DFT results

According to r2SCAN+rVV10, PbLa2Te4 (space group #122) has a formation energy of -1.45 eV per atom.

At the r²SCAN level, Ti2NbO6 (space group #162) shows a formation energy of -3.11 eV per atom.

According to HSE06+D3, HgSn7(SCN)8F8 (space group Cm) has a formation energy of -0.52 eV per atom.

At the r2SCAN+rVV10 level, luzonite Ga3AlAs4 (space group #215) shows a formation energy of -0.48 eV per atom.

At the optB86b-vdW level, AgHgBr3 (space group Cmc21) shows a formation energy of -0.35 eV per atom.

At the r²SCAN level, Ra5ScO6 (space group #12) shows a formation energy of -2.59 eV per atom.

At the r²SCAN level, La2GaP (space group Cmcm) shows a formation energy of -1.25 eV per atom.

At the r2SCAN+rVV10 level, MnIn31Sn16Se16 (space group P2) shows a formation energy of -0.28 eV per atom.

According to r²SCAN, BaIrO3 (space group #15) has a formation energy of -1.79 eV per atom.

At the r2SCAN+rVV10 level, In3PSe2S (space group #8) shows a formation energy of -0.49 eV per atom.

At the r²SCAN level, Bi8In3Nb4WO28 (space group P1) shows a formation energy of -1.94 eV per atom.

According to r²SCAN, ZrCu8Cd3 (space group #160) has a formation energy of -0.08 eV per atom.

At the r2SCAN+rVV10 level, MnGa31Sb24As8 (space group #8) shows a formation energy of -0.24 eV per atom.

At the r²SCAN level, colquiriite LiCaAlF6 shows a formation energy of -3.87 eV per atom.

According to r²SCAN, ordered inverse spinel Zn2SnO4 (space group #95) has a formation energy of -1.73 eV per atom.

At the r²SCAN level, chalcopyrite CuAlSe2 shows a formation energy of -0.75 eV per atom.